Calculated properties

We ran GGA-PBE on LuYCo<sub>10</sub> intermetallic (space group P6/mmm) and found that its total magnetic moment per atom is 1.2 Bohr magnetons per atom.
We ran r²SCAN on AuTl<sub>2</sub> intermetallic (space group Pnma) and found that its total magnetic moment per atom is 0.0 Bohr magnetons per atom.
We ran r²SCAN on KPrS<sub>2</sub> (potassium praseodymium sulfide) (space group R-3m) (remark: 4f moments left out) and found that its total magnetic moment per atom is 0.0 Bohr magnetons per atom.
We ran r²SCAN on Mn2TiGe (space group Fm-3m) and found that its total magnetic moment per atom is 1.2 Bohr magnetons per atom.
When KLaSe2 (space group R-3m) is calculated with GGA-PBE, the total magnetic moment per atom is 0.0 Bohr magnetons per atom.
We ran GGA-PBEsol on Li4Mg3HgAs4 (space group P-43m) and found that its total magnetic moment per atom is 0.0 Bohr magnetons per atom.
When potassium monofluorocarbonate (KCO<sub>2</sub>F) (space group Cm) is calculated with PBE0, the total magnetic moment per atom is 0.0 Bohr magnetons per atom.
We ran GGA-PBE on GdTa<sub>3</sub>O<sub>2</sub>N<sub>4</sub> (space group Amm2) and found that its total magnetic moment per atom is 0.5 Bohr magnetons per atom.
When CeLu intermetallic (space group R-3m) is calculated with r²SCAN (remark: the magnetic order is undecided), the total magnetic moment per atom is 0.0 Bohr magnetons per atom.
We ran r2SCAN+rVV10 on NaLuTe2 (space group P-3m1) and found that its total magnetic moment per atom is 0.0 Bohr magnetons per atom.
When Mn5WTe8 (space group C2) is calculated with r2SCAN+rVV10 (remark: the magnetic order is undecided), the total magnetic moment per atom is 1.1 Bohr magnetons per atom.
We ran r2SCAN+U on Li<sub>2</sub>AlCrO<sub>4</sub> (lithium aluminum chromium oxide) (space group C2/m) and found that its total magnetic moment per atom is 0.0 Bohr magnetons per atom.